Simulation summary

Ge$_3$Si$_7$ in Cm, -1.6% uniaxial strain along [010] / GFN1-xTB (tight binding) / E$_{strained}$ − E$_{unstrained}$ 2.185 meV per atom / uniaxial stress (+ tensile, − compressive) -1.940 GPa
LaH$_2$F in P6/mmm, -2% uniaxial strain along [11-20] / SevenNet-l3i5+D3(BJ) (machine-learned potential) / E$_{strained}$ − E$_{unstrained}$ 2.312 meV per atom / uniaxial stress (+ tensile, − compressive) -2.295 GPa
Zn$_2$PBr, 2D sheet, +1.5% uniaxial strain along a shortest lattice vector / PET-OMAD-S (machine-learned potential) / E$_{strained}$ − E$_{unstrained}$ 1.043 meV per atom / in-plane uniaxial stress (+ tensile, − compressive) 0.725 N/m
Cd3F2Br2Cl2 in Fmmm, +2% uniaxial strain along [010], other dimensions held / PET-OMAD-S+D3(BJ) (machine-learned potential) / E$_{strained}$ − E$_{unstrained}$ 1.797 meV per atom / uniaxial stress (+ tensile, − compressive) 1.010 GPa
InAlPAs in R3m, +3% biaxial strain in the (0001) plane / optB88-vdW / E$_{strained}$ − E$_{unstrained}$ 17.59 meV per atom / avg. in-plane stress (+ = tension) 3.569 GPa
Ge$_2$CO$_2$ in I-4m2, -1% biaxial strain in the (001) plane / DFT (LDA) / E$_{strained}$ − E$_{unstrained}$ 2.238 meV per atom / avg. in-plane stress (+ = tension) -3.175 GPa
Hg2SeTe in P-4m2, -1.5% uniaxial strain along [001] / AM05 / E$_{strained}$ − E$_{unstrained}$ 0.488 meV per atom / uniaxial stress (+ tensile, − compressive) -0.282 GPa
MnO in I-4m2, -0.75% biaxial strain in the (001) plane / SevenNet-0 (machine-learned potential) (remark: doubtful: it relaxed to a cell whose proportions differ from the given one's by over 8%) / E$_{strained}$ − E$_{unstrained}$ 0.383 meV per atom / avg. in-plane stress (+ = tension) -0.577 GPa
CrN in I4/mmm, -2.4% uniaxial strain along [110], other dimensions held / SevenNet-l3i5 (machine-learned potential) / E$_{strained}$ − E$_{unstrained}$ 3.159 meV per atom / uniaxial stress (+ tensile, − compressive) -5.026 GPa
rhombohedral perovskite AlLaO$_3$, +1% uniaxial strain along [0001] / DFT-PBEsol / E$_{strained}$ − E$_{unstrained}$ 1.133 meV per atom / uniaxial stress (+ tensile, − compressive) 3.601 GPa
Ba2Pd4PAs3 in P4mm, -1% biaxial strain in the (110) plane / PET-OMat-S (machine-learned potential) / E$_{strained}$ − E$_{unstrained}$ 1.049 meV per atom / avg. in-plane stress (+ = tension) -0.807 GPa
rock-salt PbTe, +2% uniaxial strain along [001], other dimensions held / GFN1-xTB (tight binding) / E$_{strained}$ − E$_{unstrained}$ 11.28 meV per atom / uniaxial stress (+ tensile, − compressive) 5.756 GPa
Nb$_2$O$_5$ in Cmmm, +1.6% uniaxial strain along [100] / SevenNet-0 (machine-learned potential) / E$_{strained}$ − E$_{unstrained}$ 2.128 meV per atom / uniaxial stress (+ tensile, − compressive) 2.983 GPa
GaPtCu$_6$ in P4/mmm, -2% biaxial strain in the (110) plane / MACE-MPA-0 (machine-learned potential) / E$_{strained}$ − E$_{unstrained}$ 6.843 meV per atom / avg. in-plane stress (+ = tension) -4.317 GPa
Cd$_6$TeS$_3$Se$_2$ in Cm, -1% biaxial strain in the (001) plane / DFT-PBE / E$_{strained}$ − E$_{unstrained}$ 1.121 meV per atom / avg. in-plane stress (+ = tension) -0.627 GPa
rutile GeO$_2$ in P4$_2$/mnm, -1% biaxial strain in the (001) plane / revPBE+D3 / E$_{strained}$ − E$_{unstrained}$ 1.998 meV per atom / avg. in-plane stress (+ = tension) -3.365 GPa
Al$_3$GaInP$_5$ in Imm2, +2.4% biaxial strain in the (010) plane, other dimensions held / GFN1-xTB (tight binding) / E$_{strained}$ − E$_{unstrained}$ 12.81 meV per atom / avg. in-plane stress (+ = tension) 3.594 GPa
MoW$_2$S$_6$, 2D sheet, +1.2% uniaxial strain along a shortest lattice vector / Stillinger-Weber (force field) / E$_{strained}$ − E$_{unstrained}$ 1.430 meV per atom / in-plane uniaxial stress (+ tensile, − compressive) 1.342 N/m
CaBaSb$_4$ in Pm, +1.6% biaxial strain in the (001) plane, other dimensions held / DFT-PBE / E$_{strained}$ − E$_{unstrained}$ 3.695 meV per atom / avg. in-plane stress (+ = tension) 1.127 GPa
VTa$_3$O$_{10}$ in Amm2, +2.25% biaxial strain in the (100) plane / DFT-PBE / E$_{strained}$ − E$_{unstrained}$ 10.28 meV per atom / avg. in-plane stress (+ = tension) 4.507 GPa
wurtzite CdTe in P6$_3$mc, +1% biaxial strain in the (0001) plane / DFT-PBEsol / E$_{strained}$ − E$_{unstrained}$ 1.302 meV per atom / avg. in-plane stress (+ = tension) 0.715 GPa
Ba2SrSn3O9 in P4/mmm, +3% biaxial strain in the (001) plane, other dimensions held / rigid-ion Morse (force field) / E$_{strained}$ − E$_{unstrained}$ 25.58 meV per atom / avg. in-plane stress (+ = tension) 9.101 GPa
MnCdTe$_2$ in Cm, +3% uniaxial strain along [100], other dimensions held / SevenNet-l3i5 (machine-learned potential) / E$_{strained}$ − E$_{unstrained}$ 5.169 meV per atom / uniaxial stress (+ tensile, − compressive) 1.611 GPa
In2AlGaO6 in Cm, ε_biax = +1.5% in the (100) plane / DFT-PBEsol / E$_{strained}$ − E$_{unstrained}$ 2.920 meV per atom / avg. in-plane stress (+ = tension) 2.942 GPa